Crystal & Case & Functional & Remark & Result \\
\hline
Si(111) with a full layer of H, one on each top Si atom & etch step (*Si)GeH3 + HF(g) → *SiH + GeH3F(g) (HF breaking the last Ge-Si back bond), A = 1.15 nm² per surface cell & transition-state theory on ωB97M-V//r2SCAN+rVV10 with a CCSD(T) cluster correction & r2SCAN+rVV10 missed its lab check on barriers & log10 r (r in s⁻¹ per free site) from the gas phase at 1 Torr, 25 °C -31.3; log10 r (r in s⁻¹ per free site) from the gas phase at 1 Torr, 250 °C -16.6; log10 r (r in s⁻¹ per free site) from the gas phase at 1 Torr, 600 °C -8.7; common logarithm of the elementary-step rate constant in s⁻¹ at 25 °C, referenced to the adsorbed state -24.0 \\
crystalline SiO$_2$ in the α-cristobalite form, (101) face, with 4.9 F atoms/nm² & etch step F2(g) → 2 F (near the surface, with no covalent bond to it), with none of the surface's bonds parted, where F isn't free, but shares its unpaired electron with O, 2.0 Å away (the first reaction of F2 near the Si-O back bond of (*O)SiF3; once the site has reacted with 2 HF), A = 1.63 nm² per surface cell & transition-state theory on HSE06-D3(BJ)//r2SCAN+rVV10 & r2SCAN+rVV10 missed its lab check on barriers; a spin crossing wasn't calculated; another bond may react more easily; its electronic state is in doubt & log10 r (r in s⁻¹ per free site) from the gas phase at 1 Torr, 25 °C -17.8; log10 r (r in s⁻¹ per free site) from the gas phase at 1 Torr, 250 °C -8.9; log10 r (r in s⁻¹ per free site) from the gas phase at 1 Torr, 600 °C -3.9 \\